Calculations on the gas-phase reaction HfEt(NMe2)3 → HfH(NMe2)3 + C2H4 with transition-state theory on ωB97M(2)//PBE0-D3(BJ) (remark: not checked against measurements) yield a log10 of the high-pressure rate constant in s⁻¹ (200 °C) of -4.0, a log10 of the high-pressure rate constant in s⁻¹ (300 °C) of -1.0 and a log10 of the high-pressure rate constant in s⁻¹ (400 °C) of 1.0.

Calculations on gaseous ZnMe2(NH3) (name: amminedimethylzinc) with ωB97M-V without VV10//ωB97X-D3(BJ) (remark: not checked against measurements) yield a mean static electronic polarizability of 10.0 Å³.

With optB88-vdW//r2SCAN+rVV10, we obtain for SiH3(NSi2H6) adsorbed on clean W(110) (in-plane cell area 1.13 nm²) (remark: not checked against measurements) a molecular adsorption energy (negative if bound) of -5.37 eV.

With PBEsol + SOC + Landauer transport, we obtain for the MnP-type PtSi(010) / F (7.5 atoms/nm²) / MnP-type PtSi(010) stack (listed in order from bottom to top, close-packed rows aligned in plane) (remark: the same calculation in r2SCAN missed its lab check on sharp joins of pure metals; an idealized interface) a specific resistance of 4.14 fΩ m², a mean electron reflection probability of 62.6 % and a Landauer conductance per area of 0.1510 ×10¹⁵ S/m².

Calculations on the gas-phase dissociative electron attachment e⁻ + MgH(OMe) → Mg(OMe) + H⁻ with B2GP-PLYP-D3(BJ)//ωB97X-D3(BJ) (remark: not checked against measurements) yield a thermochemical threshold energy at 0 K of 2.35 eV.

With transition-state theory on optB88-vdW//r2SCAN+rVV10, we obtain for the reaction O-[C4H12NSi]* + Hf(OiPr)4 → O-Hf(OiPr)3* + [C4H12NSi]OiPr (Hf(OiPr)4 = tetraisopropoxohafnium) at a full inhibitor layer of bis(dimethylamino)dimethylsilane (bound by SiMe2(NMe2)2 + H* → SiC4H12N* + C2H7N; 2.1 per nm²), less one molecule per cell, on amorphous SiO2 surface with an OH density of 4.1 nm⁻² (A = 1.45 nm², P = 10 Pa) (remark: not checked against measurements; an unconfirmed saddle; crowded by its periodic images; one patch of a glass that a learned potential made; the reference layer relaxed to a lower form; the slab has a lower form; with estimated vibrations) a log10 of the net rate per site in s⁻¹, ignoring competing reactions (150 °C) of -8.7, a log10 of the net rate per site in s⁻¹, ignoring competing reactions (250 °C) of -6.1 and a log10 of the net rate per site in s⁻¹, ignoring competing reactions (350 °C) of -5.8.

With a collision-limit estimate on PBE0-D3(BJ), we obtain for the gas-phase reaction SiF3Cl → SiF3 + Cl (remark: not checked against measurements) a log10 of an upper bound on the high-pressure rate constant in s⁻¹ (200 °C) of -35.6, a log10 of an upper bound on the high-pressure rate constant in s⁻¹ (300 °C) of -26.4 and a log10 of an upper bound on the high-pressure rate constant in s⁻¹ (400 °C) of -20.0.

Calculations on W((CH3)3CN)2(CH3NCH2)(N(CH3)2) adsorbed on Si-terminated tetragonal WSi2(112) with RPBE//rev-vdW-DF2 (remark: the same calculation in rev-vdW-DF2 missed its lab check) yield a formation energy (against W(s), CH4(g), NH3(g) and H2(g)) of 13.11 eV.

Calculations on the oxidation of the Ga–P bond in the GaP cluster model Ga(OH)2(H2O)-PH2 by H2O2 in aqueous solution (stepwise oxidation mechanism, 3 additional explicit waters, etchant concentration 1 mol/L) with ωB97M-V/SMD//B3LYP-D4 (remark: this method missed its lab check; the change with temperature is unreliable; probably too high, as this functional overestimates saddles with a long O-O bond; the metal has fewer neighbors than in many solids, so may react far more easily than its film; the metal may hold too few waters; ωB97M-V's barriers on metals are below measured ones) yield a Gibbs energy barrier at 80 °C (largest rise from the reactants or any minimum reached first) of 125.6 kJ/mol and a log10 of the Eyring rate per bond in s⁻¹ (80 °C, 1 mol/L of etchant) of -5.7.

With PBE0-D3(BJ)//ωB97X-D3(BJ), we obtain for electron-impact cracking of BH(OH)2 gas to B(OH)2⁺ + H + 2e⁻ (remark: not checked against measurements) a thermochemical threshold energy at 0 K of 11.18 eV.

With r2SCAN, we obtain for Co on Ru's site at the I1 stacking fault on (0001) in Ru (P63/mmc) (remark: not checked against measurements; the reference site may not be converged) a segregation energy (on the site nearest the fault plane, negative if bound) of -0.081 eV.

Calculations on Ir at an interstitial site (Ir_i) in α-Al2O3 (μ_tot(q = 0) = 1 μB, μ_tot(q = -1) = 0 μB, q = 0 in a metastable atomic configuration) with HSE06 (remark: one charge is never the lowest (negative U); such energies were too low in their lab check) yield a vertical emission energy if radiative (electron capture at charge 0) of 1.46 eV, a vertical photoionization energy (electron release from charge -1) of 4.74 eV, a vertical emission energy if radiative (hole capture at charge -1) of 3.37 eV and a vertical photoionization energy (hole release from charge 0) of 6.66 eV.

With rev-vdW-DF2, we obtain for Al(CH2CHCH2)Cl* → Al(CH2CHCH2)* + Cl* on Al/Ni-terminated NiAl(110) a Al-Cl distance in the transition state (breaking bond) of 4.06 Å, a magnitude of the transition state's imaginary frequency (rigid slab) of 87 cm-1, a net Bader charge on the adsorbate in the transition state of 0.19 e and a zero-point correction to the forward barrier of -0.02 eV.

With RPBE//r2SCAN+rVV10, we obtain for the etch step H2O2(g) → H2O (near the surface, with no covalent bond to it) + O (on its neighbour Si and the site's own Si), with the surface's Si-Si (the named bond) parted (the first reaction of H2O2 near the Si-Si back bond of (*Si)2SiF2; once the site has reacted with 1 HF) on Si(100)-(2×1), with one H on each dimer atom (1.18 nm² cell) (remark: r2SCAN+rVV10 missed its lab check on barriers; another bond may react more easily) an activation barrier (from the adsorbed state) of 0.48 eV, a transition-state energy (relative to the separated reactants) of 0.64 eV, a reverse barrier of 5.16 eV and an overall barrier (largest rise from any state to a later one) of 0.64 eV.

Calculations on the gas-phase reaction GaCl2Br → GaCl2 + Br with a collision-limit estimate on ωB97M(2)//PBE0-D3(BJ) (remark: not checked against measurements) yield a log10 of an upper bound on the high-pressure rate constant in s⁻¹ (200 °C) of -21.7, a log10 of an upper bound on the high-pressure rate constant in s⁻¹ (300 °C) of -15.0 and a log10 of an upper bound on the high-pressure rate constant in s⁻¹ (400 °C) of -10.3.

Calculations on the reaction GaH(g) + NH2* → NH(GaH2)* (insertion in a surface bond) at a surface Al atom on (0001) surface of AlN, hydrogen-terminated away from the reaction site (θ(H) = 3/4, H adsorbed on a neighbouring Al atom, in-plane cell area 1.00 nm²) with r2SCAN+rVV10 (remark: not checked against measurements; the surface rearranged as it relaxed) yield an adsorption energy before reaction (negative if bound) of -2.82 eV and a reaction energy (from the separated reactants to the product) of -2.29 eV.